Crystal  Space group  Method  Remark  net magnetic moment μ [Bohr magnetons per atom]
ZrV10O16  No. 21  r²SCAN+U  -  0.00
Sr2MgIn2N4  No. 8  r²SCAN  -  0.00
Ge2TcO6  No. 60  HSE06  -  0.00
Ba3Sm4O9  No. 167  r²SCANh  4f moments left out  0.00
YRu3P4  No. 7  r²SCAN+rVV10  -  0.00
MgAlPO  No. 62  r²SCAN+rVV10  -  0.00
Tl2Se3  R-3m  r²SCAN+rVV10  -  0.00
In5BiSb3As  No. 160  r²SCAN+rVV10  -  0.00
BaZrO2  No. 139  r²SCAN  -  0.00
CrZrO4  No. 109  r²SCAN  -  0.33
ScCr2N2  No. 166  r²SCAN  -  0.00
In11C20F17  No. 1  r²SCAN+rVV10  -  0.00
NiMnTi2O6  No. 146  r²SCAN+U  -  0.00
Ce2Co3P2N2  Cmcm  r²SCAN+rVV10  the magnetic order is undecided  0.07
Lu2SnO4  No. 71  r²SCAN+rVV10  -  0.00
GaHf3N5  C2/m  r²SCAN  the magnetic order is undecided  0.02